First-principles data

Task: estimate the DFT-LDA result for Cl incorporated on the N sublattice in Ti₄SnSiN₂ in P-6m2 (1 in 8) (remark: doubtful: it includes the strain energy of another functional's geometry).
Answer: substitution energy 4.17 eV

Q: What does HSE give for a (100)-oriented surface of Ir₃RhIn₄ in I4/mmm (4.6 Å film) (remark: doubtful: it includes the strain energy of another functional's geometry)?
A: The E_surf is 1.43 J/m².

Task: estimate the rVV10 result for a 2D slab of TiV₂Se₆ in C2/m (2 layers).
Answer: DOS near EF (about ±0.2 eV) 0.389 states/eV per atom, spin polarization around the Fermi energy 30.83 % and largest on-site spin moment 1.062 μ_B

Q: What does GGA-PBEsol give for Sn₄Ge₁₁Si in P3m1?
A: The DOS near EF (about ±0.4 eV) is 0.172 states/eV per atom.

Q: What does r²SCAN give for a (100)-oriented surface of Ni₃Fe in P4/nmm (7.3 Å film)?
A: The work function Φ is 4.19 eV.

Q: What does HISS give for a neutral Ag vacancy (site 2 of 2) in TiAg3Zn12 in P4/mmm (32-atom cell)?
A: The DOS near EF (about ±0.4 eV) is 0.263 states/eV per atom.

Task: estimate the r²SCAN result for a (001) surface slab of HfAg (about 13 Å thick).
Answer: DOS near EF (about ±0.2 eV) 0.857 states/eV per atom

Q: What does r²SCAN give for a (11-20)-oriented surface of Ti₂NAs in R3m (4.7 Å film)?
A: The average nearest-neighbor distance is 2.110 Å, the separation of the film's two opposite outermost atomic planes is 4.055 Å and the min. internuclear distance is 1.934 Å.

Q: What does r²SCAN+rVV10 give for a neutral Lu antisite on the Pb site in LuPb₂SbO₆ in C2/m (30-atom cell, from the pure elements) (remark: doubtful: it includes the strain energy of another functional's geometry)?
A: The formation energy is -3.34 eV.

Task: estimate the r²SCAN+D3(BJ)-ATM result for a neutral Lu monovacancy in LuAl₃C₃ in P6₃/mmc (56-atom cell, from the pure elements) (remark: doubtful).
Answer: formation energy 6.79 eV

Task: estimate the r²SCAN result for MgHfZrIn in Pmmm.
Answer: ρ 7.883 g/cm^3, average nearest-neighbor distance 3.102 Å, mean Zr–neighbor distance (12 nearest neighbors) 3.123 Å and mean Hf–neighbor distance (12 nearest neighbors) 3.123 Å

Q: What does r²SCAN+SOC give for a neutral Ir monovacancy (site 2 of 3) in Ti₆WIr₅ in Cmmm (36-atom cell, from the pure elements) (remark: doubtful: it includes the strain energy of another functional's geometry)?
A: The formation energy is 2.36 eV.

Task: estimate the BEEF-vdW result for Pu₄BiSb₃ in Pm-3m.
Answer: DOS near EF (about ±0.4 eV) 3.420 states/eV per atom, spin polarization around the Fermi energy 90.74 %, largest on-site spin moment 5.192 μ_B and mixing energy relative to PuBi and PuSb in the Fm-3m structure 14.48 meV atom⁻¹

Q: What does HSE06+D3(BJ) give for Se incorporated on the I sublattice (1-fold site) in tellurium(IV) iodide (TeI₄) in P-1 (1 in 24)?
A: The computed largest energy gap near the Fermi level is 1.021 eV and the largest on-site spin moment is 0.565 μ_B.

Q: What does HSE give for HfGeO4 in I41/amd?
A: The a is 6.678 Å, the c lattice constant is 6.247 Å, the ρ is 7.513 g/cm^3, the average nearest-neighbor distance is 1.802 Å and the min. internuclear distance is 1.739 Å.

Q: What does GGA-PBEsol give for CaPdGa2Ge in I4mm?
A: The DOS near EF (about ±0.4 eV) is 0.325 states/eV per atom.

Task: estimate the GGA-PBEsol result for a (010)-oriented surface of In₅As₂Sb₃ in Cm (9.0 Å film).
Answer: conduction band minimum below the vacuum level 3.90 eV

Task: estimate the HSE result for the (11-20) surface of Ag6InAl in R-3 (11.5 Å film) (remark: doubtful: it includes the strain energy of another functional's geometry).
Answer: E_surf 0.76 J/m²

Task: estimate the GGA-PBEsol result for a (11-20)-oriented surface of CoCu in R-3m (5.0 Å film).
Answer: DOS near EF (about ±0.2 eV) 0.803 states/eV per atom and largest on-site spin moment 1.842 μ_B

Task: estimate the SevenNet-l3i5+D3(BJ) (machine-learned potential) result for copper(II) tantalate (CuTa₂O₆) in Imm2.
Answer: Hill-averaged shear modulus GH 71.54 GPa, Hill-averaged Young's modulus 184.9 GPa, polycrystalline Poisson's ratio ν (Hill average) 0.292, isotropic aggregate VP 5.570 km/s, transverse wave speed cT in a polycrystalline solid 3.018 km/s and elastic-constant Debye temperature TD 434.9 K

Q: What does GGA-PBEsol give for a neutral P monovacancy (4-fold site) in RbZn₄P₃ in R-3m (32-atom cell) (remark: doubtful: the moment doesn't fit the electron count, so bands are partly filled on this k-mesh)?
A: The cell spin magnetic moment is 0.556 μ_B and the largest on-site spin moment is 0.061 μ_B.

Task: estimate the r²SCAN result for a neutral Pd monovacancy (next to 2 Au, 6 Pd and 4 Zn) in Pd₅Au₂Zn₂ in C2/m (36-atom cell, from the pure elements).
Answer: formation energy 0.94 eV

Task: estimate the AM05 result for a (100)-oriented surface of MgCd₄S₃Te₂ in I-4m2 (4.3 Å film).
Answer: conduction band minimum below the vacuum level 3.61 eV

Task: estimate the GGA-PBEsol result for a neutral Fe antisite on the Cu site in Ba₃Cu₂Fe₂O₅Se₂ in I4/mmm (28-atom cell) (remark: not the ground state).
Answer: DOS near EF (about ±0.4 eV) 0.425 states/eV per atom, spin polarization around the Fermi energy -52.74 %, cell spin magnetic moment 19.69 μ_B and largest on-site spin moment 3.136 μ_B